Simulation summary

r2SCAN run on LuGaO3 [P63/mmc] finished: Ga 4p electron count per atom (filled states) = 0.7, centroid of the occupied Ga 4p PDOS (E_VBM = 0) = -3.71 eV, O 2p electron count per atom (filled states) = 4.9, centroid of the occupied O 2p PDOS (E_VBM = 0) = -2.47 eV